Calculated properties

When orthorhombic Rb2Si3B2O10 (#43) is calculated with DFT (r2SCAN), the mean Bader basin volume (Rb) is 26.1 Å³, the mean Bader basin volume (Si) is 2.7 Å³, the mean Bader basin volume (B) is 1.1 Å³ and the mean Bader basin volume (O) is 15.6 Å³.
We ran DFT (r2SCAN) on rhombohedral Li2PaIrO6 (#148) and found that its mean Bader basin volume (Li) is 3.0 Å³, its mean Bader basin volume (Pa) is 16.0 Å³, its mean Bader basin volume (Ir) is 11.2 Å³ and its mean Bader basin volume (O) is 13.7 Å³.
We ran DFT (r2SCAN) on monoclinic Sc2V4Ge3C3 (#15) and found that its mean Bader basin volume (Sc) is 10.0 Å³, its mean Bader basin volume (V) is 9.4 Å³, its mean Bader basin volume (Ge) is 20.5 Å³ and its mean Bader basin volume (C) is 12.3 Å³.
We ran DFT (r2SCAN) on tetragonal V2CrRh (#123) and found that its mean Bader basin volume (V) is 10.6 Å³, its mean Bader basin volume (Cr) is 13.3 Å³ and its mean Bader basin volume (Rh) is 18.2 Å³.